{"formula": "cubic LiV2O4", "sg": "#227", "xc": "r²SCAN+U", "theoretical density [g/cm³]": 4.11, "decomposition energy ΔEd (compound minus competing phases) [meV atom⁻¹]": 24, "DOS at the Fermi level [per eV per atom]": 0.07}
{"formula": "rhombohedral Ba3Y4O9", "sg": "#155", "xc": "r2SCAN meta-GGA", "theoretical density [g/cm³]": 5.54, "decomposition energy ΔEd (compound minus competing phases) [meV atom⁻¹]": 24, "energy of cohesion [eV atom⁻¹]": 6.46}
{"formula": "Lu2SbSe3I3", "sg": "Cm", "xc": "rev-vdW-DF2", "theoretical density [g/cm³]": 5.95}
{"formula": "tetragonal LiScS2", "sg": "#141", "xc": "r2SCAN meta-GGA", "theoretical density [g/cm³]": 2.71, "decomposition energy ΔEd (compound minus competing phases) [meV atom⁻¹]": 26, "energy of cohesion [eV atom⁻¹]": 4.88}
{"formula": "Gd2RuGe2", "sg": "C2/m", "xc": "r2SCAN meta-GGA", "theoretical density [g/cm³]": 8.83, "decomposition energy ΔEd (compound minus competing phases) [meV atom⁻¹]": -19, "energy of cohesion [eV atom⁻¹]": 5.24, "DOS at the Fermi level [per eV per atom]": 0.47}
{"formula": "B11 TiAg", "sg": "#129", "xc": "r2SCAN meta-GGA", "theoretical density [g/cm³]": 7.55, "decomposition energy ΔEd (compound minus competing phases) [meV atom⁻¹]": -11, "energy of cohesion [eV atom⁻¹]": 3.83, "DOS at the Fermi level [per eV per atom]": 0.33}
{"formula": "tetragonal EuOs3Si3", "sg": "#139", "xc": "r2SCAN meta-GGA", "theoretical density [g/cm³]": 12.06, "decomposition energy ΔEd (compound minus competing phases) [meV atom⁻¹]": 24, "energy of cohesion [eV atom⁻¹]": 6.33, "DOS at the Fermi level [per eV per atom]": 0.63}
{"formula": "orthorhombic Co(OH)F", "sg": "#31", "xc": "r²SCAN+rVV10", "theoretical density [g/cm³]": 4.46, "decomposition energy ΔEd (compound minus competing phases) [meV atom⁻¹]": 0}
{"formula": "triclinic P4S13", "sg": "#1", "xc": "r²SCAN+D4", "theoretical density [g/cm³]": 1.77, "decomposition energy ΔEd (compound minus competing phases) [meV atom⁻¹]": 103}
{"formula": "orthorhombic Tm3SiC", "sg": "#63", "xc": "r2SCAN meta-GGA", "theoretical density [g/cm³]": 8.83, "decomposition energy ΔEd (compound minus competing phases) [meV atom⁻¹]": 20, "DOS at the Fermi level [per eV per atom]": 0.37}
{"formula": "triclinic Sb2OCl8", "sg": "#2", "xc": "r²SCAN+D3", "theoretical density [g/cm³]": 3.00}
{"formula": "monoclinic Lu2I2BrCl3", "sg": "#5", "xc": "r²SCAN+rVV10", "theoretical density [g/cm³]": 3.71, "decomposition energy ΔEd (compound minus competing phases) [meV atom⁻¹]": 50, "energy of cohesion [eV atom⁻¹]": 4.30}
{"formula": "orthorhombic Rb4PdO3", "sg": "#74", "xc": "r2SCAN meta-GGA", "theoretical density [g/cm³]": 4.60, "decomposition energy ΔEd (compound minus competing phases) [meV atom⁻¹]": 147, "energy of cohesion [eV atom⁻¹]": 2.90}
{"formula": "rhombohedral LiSc(CO3)2", "sg": "#148", "xc": "r2SCAN meta-GGA", "theoretical density [g/cm³]": 2.91, "decomposition energy ΔEd (compound minus competing phases) [meV atom⁻¹]": -64, "energy of cohesion [eV atom⁻¹]": 6.04}
{"formula": "Cu(OH)F", "sg": "Pc", "xc": "r2SCAN meta-GGA", "theoretical density [g/cm³]": 4.59, "energy of cohesion [eV atom⁻¹]": 3.77}
{"formula": "rhombohedral Na2Rh3As", "sg": "#166", "xc": "r²SCAN+rVV10", "theoretical density [g/cm³]": 7.30, "decomposition energy ΔEd (compound minus competing phases) [meV atom⁻¹]": 188, "energy of cohesion [eV atom⁻¹]": 3.94, "DOS at the Fermi level [per eV per atom]": 0.59}
{"formula": "tetragonal Mo3AlSi5", "sg": "#107", "case": "no spin", "xc": "r2SCAN meta-GGA", "theoretical density [g/cm³]": 6.16, "energy of cohesion [eV atom⁻¹]": 5.31, "DOS at the Fermi level [per eV per atom]": 0.35}
{"formula": "cubic Na2WO4", "xc": "r2SCAN meta-GGA", "theoretical density [g/cm³]": 5.20, "energy of cohesion [eV atom⁻¹]": 5.41}
{"formula": "hexagonal WBe4C3", "sg": "#194", "xc": "r2SCAN meta-GGA", "theoretical density [g/cm³]": 7.03, "decomposition energy ΔEd (compound minus competing phases) [meV atom⁻¹]": 18, "energy of cohesion [eV atom⁻¹]": 5.99}
{"formula": "Mn2V3O8", "sg": "R-3", "xc": "r²SCAN+U", "theoretical density [g/cm³]": 4.35, "decomposition energy ΔEd (compound minus competing phases) [meV atom⁻¹]": 88}
{"formula": "rhombohedral Sr3LaN6", "sg": "#161", "xc": "r2SCAN meta-GGA", "theoretical density [g/cm³]": 5.20, "decomposition energy ΔEd (compound minus competing phases) [meV atom⁻¹]": 144, "energy of cohesion [eV atom⁻¹]": 4.49, "DOS at the Fermi level [per eV per atom]": 0.23}
{"formula": "BaCuP", "sg": "P63/mmc", "xc": "r2SCAN meta-GGA", "theoretical density [g/cm³]": 5.50, "decomposition energy ΔEd (compound minus competing phases) [meV atom⁻¹]": -62, "energy of cohesion [eV atom⁻¹]": 3.99, "DOS at the Fermi level [per eV per atom]": 0.11}
{"formula": "Ca4NiO5", "sg": "Immm", "xc": "r²SCAN+U", "theoretical density [g/cm³]": 3.86, "decomposition energy ΔEd (compound minus competing phases) [meV atom⁻¹]": 70}
{"formula": "rhombohedral Li2(HF2)F", "sg": "#166", "xc": "DFT (PBE)", "theoretical density [g/cm³]": 2.31, "energy of cohesion [eV atom⁻¹]": 4.02}